Relaxed structures from a DFT study of Ir on Si's site at the 90° Shockley partial in Si (Fd-3m)

They can include metastable forms and reference structures, such as a clean host or a free molecule. Learned potentials proposed many of the starting structures, and made any amorphous part.

The defect in the dipole's cell (IrSi575, charge +1), relaxed in r2SCAN:
576
Lattice="18.8602 -18.9094 0.0129 21.0645 18.9094 -0.0214 0 0 15.3992" pbc="T T T"
Si 19.641 -16.15 0.022
Si 21.83 -15.349 0.021
Si 15.069 -13.001 0.019
Si 21.737 -12.992 0.015
Si 17.291 -12.205 0.019
Si 23.923 -12.165 0.012
Si 10.55 -9.865 0.02
Si 17.261 -9.839 0.014
Si 23.896 -9.824 0.007
Si 19.487 -9.054 0.011
Si 19.519 -6.693 0.011
Si 28.33 -5.952 0.01
Si 8.26 -5.884 0.013
Si 15.071 -5.896 0.006
Si 21.747 -5.903 0.006
Si 28.374 -3.614 0.02
Si 8.185 -3.511 0.001
Si 15.17 -3.53 0.004
Si 21.852 -3.544 0.005
Si 3.679 -2.757 0.023
Si 17.445 -2.755 0.004
Si 17.741 -0.405 0.013
Si 1.083 0.397 0.033
Si 19.98 0.398 -0.006
Si 20.261 2.748 0.006
Si 34.012 2.699 0.024
Si 7.341 2.79 0.002
Si 13.745 2.895 0.015
Si 22.51 3.544 0.006
Si 36.225 3.542 0.009
Si 15.954 3.607 0.006
Si 29.362 5.828 0.027
Si 16.016 5.943 0.009
Si 22.618 5.902 0.006
Si 31.608 6.642 0.005
Si 18.228 6.709 0.004
Si 24.862 6.678 0.01
Si 24.893 9.045 0.006
Si 18.251 9.055 0.006
Si 13.842 9.833 0.034
Si 20.458 9.848 0.001
Si 27.129 9.828 0.018
Si 20.425 12.203 -0.002
Si 27.104 12.204 0.005
Si 16.027 12.933 -0.008
Si 22.633 12.995 -0.002
Si 22.535 15.353 -0.003
Si 18.112 16.139 -0.004
Si 3.349 -0.398 0.084
Si 7.631 0.427 0.074
Si 29.33 3.429 0.055
Si 13.828 12.181 0.052
Si 30.6 -2.907 0.156
Si 13.351 0.612 0.263
Si 31.149 -0.658 0.726
Si 11.137 0.616 1.255
Si 33.365 -0.614 1.691
Si 11.721 -3.424 1.807
Si 10.579 2.867 1.76
Si 16.325 -16.145 1.948
Si 18.526 -15.345 1.948
Si 18.423 -12.988 1.941
Si 25.028 -12.956 1.923
Si 13.897 -12.255 1.942
Si 20.63 -12.198 1.938
Si 13.894 -9.862 1.933
Si 20.597 -9.842 1.933
Si 27.192 -9.811 1.904
Si 16.133 -9.062 1.941
Si 29.416 -9.089 1.924
Si 9.432 -9.042 1.947
Si 22.805 -9.044 1.933
Si 29.406 -6.757 1.925
Si 16.168 -6.686 1.942
Si 22.834 -6.694 1.93
Si 9.436 -6.637 1.933
Si 18.415 -5.907 1.937
Si 25.049 -5.912 1.92
Si 11.688 -5.824 1.871
Si 25.135 -3.56 1.92
Si 18.521 -3.543 1.939
Si 33.747 -2.916 1.919
Si 20.773 -2.751 1.928
Si 27.349 -2.782 1.934
Si 14.059 -2.701 1.909
Si 21.048 -0.4 1.913
Si 27.618 -0.428 1.881
Si 23.32 0.391 1.863
Si 37.713 0.404 1.922
Si 23.621 2.74 1.919
Si 4.078 2.763 1.936
Si 16.968 2.758 1.936
Si 32.733 3.387 1.938
Si 19.194 3.546 1.933
Si 25.913 3.491 1.917
Si 6.23 3.61 1.906
Si 12.713 3.729 1.92
Si 32.721 5.803 1.927
Si 19.299 5.901 1.93
Si 25.988 5.868 1.924
Si 12.735 6.037 1.929
Si 14.949 6.74 1.934
Si 21.522 6.697 1.93
Si 8.348 6.772 1.861
Si 28.267 9.029 1.942
Si 14.955 9.069 1.945
Si 21.557 9.057 1.929
Si 17.156 9.844 1.931
Si 23.782 9.846 1.929
Si 17.125 12.185 1.93
Si 23.757 12.21 1.927
Si 19.314 12.986 1.925
Si 25.98 13.008 1.93
Si 19.211 15.336 1.918
Si 21.396 16.145 1.92
Si 21.084 18.503 1.931
Si 31.593 -5.929 2.022
Si 4.833 -3.535 1.952
Si 7.057 -2.707 1.959
Si 14.532 -0.372 2.009
Si 4.481 0.415 2.003
Si 16.749 0.403 1.96
Si 30.387 2.643 2.037
Si 28.25 6.629 1.965
Ir 31.568 -3.625 2.107
Si 6.793 -0.34 2.109
Si 29.812 0.338 2.344
Si 11.235 -0.342 3.463
Si 34.264 0.344 3.698
Si 9.469 3.682 3.694
Si 26.091 -9.071 3.836
Si 12.777 -9.031 3.85
Si 26.093 -6.744 3.844
Si 12.794 -6.631 3.827
Si 28.337 -3.743 3.815
Si 21.851 -3.551 3.849
Si 24.078 -2.76 3.844
Si 10.66 -2.649 3.755
Si 24.297 -0.406 3.823
Si 36.57 -0.414 3.793
Si 26.515 0.372 3.772
Si 33.988 2.71 3.836
Si 13.687 2.783 3.827
Si 22.524 3.54 3.845
Si 36.213 3.534 3.842
Si 22.63 5.904 3.849
Si 9.45 6.007 3.763
Si 24.876 6.684 3.846
Si 11.642 6.77 3.849
Si 24.911 9.06 3.849
Si 22.622 12.985 3.849
Si 22.518 15.341 3.844
Si 18.09 16.146 3.828
Si 19.649 -16.145 3.872
Si 21.835 -15.342 3.872
Si 15.065 -13.009 3.863
Si 21.735 -12.992 3.863
Si 17.289 -12.213 3.864
Si 23.928 -12.195 3.857
Si 10.548 -9.87 3.867
Si 23.891 -9.852 3.853
Si 17.263 -9.848 3.861
Si 19.488 -9.06 3.859
Si 19.522 -6.7 3.856
Si 28.31 -6.045 3.851
Si 15.056 -5.869 3.865
Si 21.746 -5.906 3.853
Si 8.323 -5.804 3.867
Si 34.796 -3.64 3.892
Si 15.13 -3.492 3.87
Si 8.311 -3.389 3.857
Si 3.654 -2.766 3.868
Si 17.424 -2.742 3.866
Si 3.337 -0.405 3.873
Si 17.725 -0.392 3.921
Si 1.105 0.406 3.851
Si 13.432 0.425 3.901
Si 19.997 0.397 3.871
Si 20.273 2.748 3.855
Si 26.987 2.7 3.878
Si 7.296 2.892 3.857
Si 15.902 3.556 3.856
Si 29.357 5.822 3.92
Si 15.993 5.909 3.858
Si 31.608 6.635 3.86
Si 18.209 6.687 3.853
Si 18.24 9.037 3.852
Si 11.636 9.091 3.857
Si 13.847 9.824 3.867
Si 20.447 9.837 3.854
Si 27.151 9.859 3.859
Si 13.842 12.157 3.906
Si 20.416 12.193 3.851
Si 27.147 12.252 3.85
Si 16.028 12.938 3.869
Si 30.463 -2.841 4.03
Si 29.324 3.422 3.984
Si 7.704 0.602 4.125
Si 29.895 -0.595 4.558
Si 9.908 0.606 5.125
Si 27.682 -0.605 5.53
Si 10.446 2.851 5.627
Si 11.711 -3.434 5.74
Si 33.416 -0.425 5.726
Si 37.701 0.398 5.712
Si 8.357 6.746 5.713
Si 21.104 18.511 5.747
Si 16.301 -16.153 5.791
Si 18.51 -15.355 5.795
Si 18.414 -12.997 5.792
Si 25.023 -12.946 5.796
Si 13.942 -12.205 5.788
Si 20.623 -12.208 5.79
Si 20.588 -9.852 5.786
Si 13.916 -9.829 5.774
Si 27.193 -9.831 5.757
Si 22.797 -9.061 5.778
Si 29.398 -9.069 5.792
Si 9.43 -9.047 5.794
Si 16.152 -9.047 5.783
Si 16.182 -6.68 5.779
Si 22.818 -6.715 5.778
Si 29.398 -6.747 5.798
Si 9.435 -6.646 5.789
Si 31.6 -6.006 5.843
Si 18.427 -5.904 5.78
Si 25.03 -5.947 5.771
Si 11.682 -5.832 5.766
Si 4.818 -3.552 5.783
Si 25.106 -3.614 5.763
Si 18.535 -3.545 5.779
Si 27.322 -2.894 5.751
Si 20.786 -2.751 5.776
Si 33.709 -2.786 5.792
Si 7.027 -2.71 5.773
Si 14.02 -2.695 5.819
Si 21.067 -0.401 5.789
Si 4.319 0.407 5.825
Si 16.59 0.408 5.845
Si 23.306 0.404 5.77
Si 4.08 2.772 5.785
Si 16.955 2.751 5.783
Si 23.6 2.754 5.781
Si 19.19 3.539 5.776
Si 25.874 3.528 5.782
Si 32.86 3.511 5.794
Si 6.237 3.628 5.801
Si 12.659 3.583 5.753
Si 12.703 5.928 5.76
Si 19.297 5.898 5.777
Si 25.973 5.894 5.782
Si 32.785 5.884 5.78
Si 14.912 6.702 5.779
Si 21.524 6.688 5.775
Si 28.228 6.664 5.814
Si 14.934 9.046 5.794
Si 21.557 9.048 5.776
Si 28.259 9.05 5.791
Si 17.146 9.811 5.779
Si 23.782 9.834 5.775
Si 17.127 12.15 5.782
Si 23.751 12.198 5.772
Si 19.307 12.986 5.774
Si 25.972 12.993 5.774
Si 19.201 15.342 5.762
Si 21.393 16.146 5.764
Si 31.594 -3.689 5.889
Si 6.527 -0.375 5.885
Si 14.268 -0.334 5.946
Si 30.635 2.688 5.897
Si 31.234 0.383 6.189
Si 9.814 -0.374 7.31
Si 26.77 0.338 7.545
Si 10.409 -2.682 7.598
Si 24.451 -0.41 7.64
Si 34.521 0.375 7.612
Si 9.465 3.673 7.587
Si 9.441 5.996 7.64
Si 19.641 -16.15 7.721
Si 21.829 -15.349 7.721
Si 15.073 -12.994 7.718
Si 21.738 -12.992 7.715
Si 17.294 -12.201 7.719
Si 23.923 -12.163 7.712
Si 10.55 -9.864 7.72
Si 17.263 -9.836 7.714
Si 23.898 -9.822 7.707
Si 12.786 -9.051 7.701
Si 19.489 -9.051 7.711
Si 26.106 -9.042 7.683
Si 12.816 -6.666 7.677
Si 19.521 -6.691 7.71
Si 26.127 -6.702 7.696
Si 8.26 -5.884 7.713
Si 15.072 -5.895 7.706
Si 21.75 -5.902 7.705
Si 28.339 -5.936 7.717
Si 28.391 -3.591 7.717
Si 34.811 -3.635 7.689
Si 8.185 -3.511 7.701
Si 15.171 -3.529 7.705
Si 21.863 -3.544 7.701
Si 3.675 -2.758 7.72
Si 17.445 -2.754 7.704
Si 24.102 -2.754 7.69
Si 17.741 -0.404 7.713
Si 36.728 -0.409 7.669
Si 1.082 0.397 7.734
Si 19.98 0.399 7.693
Si 20.26 2.748 7.706
Si 27.023 2.698 7.669
Si 34.018 2.709 7.721
Si 7.34 2.789 7.702
Si 13.745 2.894 7.715
Si 22.51 3.544 7.706
Si 15.953 3.609 7.704
Si 36.227 3.551 7.709
Si 29.362 5.832 7.727
Si 16.014 5.945 7.705
Si 22.618 5.902 7.705
Si 31.61 6.644 7.704
Si 11.645 6.737 7.68
Si 18.227 6.708 7.704
Si 24.862 6.678 7.709
Si 24.893 9.045 7.706
Si 11.643 9.059 7.687
Si 18.249 9.053 7.707
Si 13.847 9.824 7.723
Si 20.456 9.849 7.7
Si 27.129 9.827 7.719
Si 20.423 12.204 7.699
Si 27.104 12.203 7.705
Si 16.021 12.94 7.691
Si 22.631 12.995 7.698
Si 22.53 15.353 7.692
Si 18.105 16.136 7.691
Si 3.348 -0.399 7.784
Si 7.631 0.426 7.773
Si 29.331 3.435 7.753
Si 13.829 12.156 7.757
Si 30.596 -2.845 7.851
Si 13.35 0.612 7.962
Si 31.141 -0.605 8.368
Si 11.137 0.615 8.954
Si 33.342 -0.605 9.369
Si 11.721 -3.424 9.507
Si 10.579 2.865 9.459
Si 16.325 -16.145 9.647
Si 18.526 -15.345 9.647
Si 18.423 -12.988 9.641
Si 25.023 -12.962 9.622
Si 13.898 -12.254 9.642
Si 20.631 -12.198 9.638
Si 13.894 -9.861 9.633
Si 20.597 -9.842 9.633
Si 27.185 -9.824 9.604
Si 16.134 -9.062 9.641
Si 29.403 -9.101 9.621
Si 9.432 -9.043 9.648
Si 22.806 -9.044 9.632
Si 29.4 -6.782 9.626
Si 16.168 -6.685 9.641
Si 22.834 -6.694 9.629
Si 9.436 -6.638 9.634
Si 18.416 -5.906 9.636
Si 25.05 -5.911 9.62
Si 11.688 -5.824 9.572
Si 25.145 -3.56 9.621
Si 18.525 -3.543 9.637
Si 33.75 -2.894 9.63
Si 20.779 -2.752 9.625
Si 27.36 -2.783 9.645
Si 14.059 -2.701 9.608
Si 21.047 -0.4 9.612
Si 27.614 -0.426 9.585
Si 23.317 0.391 9.563
Si 37.709 0.404 9.621
Si 23.621 2.74 9.619
Si 4.075 2.759 9.636
Si 16.966 2.761 9.636
Si 32.733 3.388 9.636
Si 19.194 3.546 9.633
Si 25.913 3.492 9.618
Si 6.227 3.605 9.605
Si 12.713 3.728 9.62
Si 32.722 5.802 9.626
Si 19.298 5.901 9.63
Si 25.988 5.868 9.624
Si 12.735 6.035 9.628
Si 14.949 6.738 9.633
Si 21.521 6.697 9.629
Si 8.341 6.763 9.56
Si 28.268 9.028 9.643
Si 14.955 9.064 9.642
Si 21.555 9.057 9.628
Si 17.153 9.846 9.63
Si 23.78 9.846 9.629
Si 17.119 12.188 9.628
Si 23.755 12.211 9.626
Si 19.31 12.988 9.625
Si 25.979 13.008 9.63
Si 19.213 15.338 9.615
Si 21.397 16.144 9.618
Si 21.08 18.502 9.631
Si 31.59 -6.014 9.716
Si 4.829 -3.536 9.65
Si 7.055 -2.707 9.658
Si 14.531 -0.372 9.709
Si 4.48 0.413 9.703
Si 16.748 0.405 9.66
Si 30.385 2.65 9.737
Si 28.25 6.627 9.666
Si 31.582 -3.692 9.78
Si 6.792 -0.341 9.809
Si 29.81 0.344 10.025
Si 11.235 -0.342 11.163
Si 34.248 0.338 11.387
Si 9.468 3.68 11.394
Si 26.087 -9.074 11.535
Si 12.777 -9.033 11.55
Si 26.089 -6.747 11.544
Si 12.794 -6.632 11.527
Si 28.304 -6.048 11.544
Si 28.33 -3.742 11.55
Si 21.853 -3.552 11.549
Si 24.081 -2.759 11.542
Si 10.659 -2.649 11.455
Si 24.294 -0.405 11.523
Si 36.563 -0.417 11.49
Si 1.104 0.404 11.549
Si 26.511 0.37 11.475
Si 33.985 2.704 11.534
Si 13.686 2.783 11.527
Si 22.524 3.54 11.545
Si 36.21 3.532 11.541
Si 22.629 5.904 11.549
Si 9.449 6.004 11.462
Si 24.876 6.684 11.546
Si 11.642 6.768 11.549
Si 24.911 9.06 11.548
Si 20.414 12.193 11.549
Si 27.147 12.252 11.55
Si 22.621 12.985 11.549
Si 22.516 15.341 11.544
Si 18.109 16.147 11.538
Si 19.648 -16.146 11.572
Si 21.833 -15.343 11.572
Si 15.064 -13.012 11.562
Si 21.734 -12.993 11.563
Si 17.288 -12.214 11.564
Si 23.926 -12.197 11.557
Si 10.548 -9.873 11.568
Si 23.888 -9.854 11.553
Si 17.262 -9.849 11.56
Si 19.488 -9.061 11.558
Si 19.521 -6.701 11.555
Si 15.056 -5.87 11.564
Si 21.746 -5.906 11.552
Si 8.323 -5.804 11.567
Si 34.822 -3.617 11.575
Si 15.131 -3.493 11.569
Si 8.309 -3.389 11.556
Si 3.653 -2.767 11.568
Si 17.425 -2.742 11.563
Si 3.335 -0.407 11.573
Si 17.724 -0.391 11.62
Si 13.432 0.425 11.601
Si 19.996 0.396 11.571
Si 20.273 2.748 11.554
Si 26.984 2.698 11.578
Si 7.295 2.89 11.557
Si 15.901 3.557 11.559
Si 29.357 5.816 11.623
Si 15.992 5.911 11.56
Si 31.608 6.63 11.56
Si 18.208 6.688 11.553
Si 18.238 9.037 11.55
Si 11.637 9.087 11.553
Si 13.854 9.811 11.574
Si 20.446 9.838 11.554
Si 27.15 9.859 11.559
Si 13.843 12.132 11.6
Si 16.019 12.953 11.563
Si 30.457 -2.869 11.712
Si 29.321 3.414 11.688
Si 7.704 0.601 11.825
Si 29.908 -0.619 12.232
Si 9.908 0.606 12.825
Si 27.693 -0.613 13.221
Si 10.446 2.851 13.327
Si 11.711 -3.435 13.44
Si 33.413 -0.434 13.423
Si 37.697 0.396 13.407
Si 8.356 6.744 13.412
Si 21.103 18.51 13.446
Si 16.301 -16.155 13.49
Si 18.509 -15.357 13.495
Si 18.413 -12.998 13.492
Si 25.022 -12.947 13.495
Si 13.937 -12.213 13.488
Si 20.622 -12.209 13.49
Si 20.587 -9.853 13.486
Si 13.913 -9.835 13.473
Si 27.191 -9.834 13.455
Si 16.149 -9.051 13.483
Si 22.795 -9.062 13.478
Si 29.397 -9.073 13.487
Si 9.43 -9.048 13.493
Si 29.392 -6.752 13.49
Si 16.181 -6.682 13.479
Si 22.814 -6.716 13.478
Si 9.434 -6.647 13.488
Si 31.597 -6.015 13.533
Si 18.426 -5.906 13.48
Si 25.025 -5.946 13.468
Si 11.682 -5.832 13.465
Si 4.818 -3.552 13.483
Si 25.09 -3.611 13.475
Si 18.534 -3.547 13.477
Si 27.301 -2.897 13.451
Si 20.784 -2.751 13.475
Si 33.706 -2.794 13.477
Si 7.027 -2.71 13.473
Si 14.02 -2.695 13.517
Si 21.066 -0.402 13.489
Si 4.319 0.407 13.524
Si 16.59 0.408 13.544
Si 23.304 0.404 13.471
Si 4.079 2.771 13.484
Si 16.955 2.751 13.484
Si 23.6 2.753 13.48
Si 19.19 3.539 13.476
Si 25.873 3.528 13.482
Si 32.852 3.492 13.494
Si 6.237 3.627 13.501
Si 12.659 3.584 13.454
Si 12.703 5.929 13.46
Si 19.297 5.898 13.477
Si 25.972 5.894 13.482
Si 32.779 5.871 13.482
Si 14.913 6.701 13.488
Si 21.524 6.688 13.475
Si 28.229 6.662 13.514
Si 14.935 9.046 13.501
Si 21.557 9.048 13.475
Si 28.259 9.048 13.491
Si 17.145 9.813 13.479
Si 23.782 9.834 13.475
Si 17.126 12.154 13.469
Si 23.752 12.199 13.471
Si 19.308 12.987 13.474
Si 25.973 12.993 13.473
Si 19.213 15.342 13.464
Si 21.401 16.148 13.471
Si 31.591 -3.696 13.571
Si 6.527 -0.375 13.585
Si 14.268 -0.334 13.646
Si 30.628 2.659 13.604
Si 31.224 0.336 13.904
Si 9.815 -0.374 15.01
Si 26.777 0.334 15.237
Si 10.409 -2.682 15.297
Si 24.454 -0.41 15.339
Si 34.522 0.36 15.309
Si 9.466 3.675 15.287
Si 9.442 5.998 15.339
Si 12.785 -9.053 15.4
Si 26.103 -9.046 15.381
Si 12.815 -6.667 15.376
Si 26.117 -6.709 15.393
Si 34.816 -3.647 15.362
Si 24.086 -2.752 15.393
Si 36.733 -0.409 15.369
Si 27.023 2.695 15.369
Si 11.647 6.739 15.381
Si 11.642 9.063 15.386
